{"formula": "monoclinic sodium titanium iodide (Na2TiI6)", "sg": "P21/c, monoclinic", "xc": "r²SCAN", "band edge's slope at 300 K (valence edge at a fixed lattice) [meV/K]": 0.45, "band edge's zero point shift (valence edge at a fixed lattice) [meV]": 70, "band edge's shift at 300 K (valence edge at a fixed lattice) [meV]": 172}
{"formula": "orthorhombic Ba3Se2Te", "sg": "Immm, orthorhombic", "xc": "r²SCAN", "band edge's slope at 300 K (valence edge at a fixed lattice) [meV/K]": 0.32, "band edge's zero point shift (valence edge at a fixed lattice) [meV]": 59, "band edge's shift at 300 K (valence edge at a fixed lattice) [meV]": 129}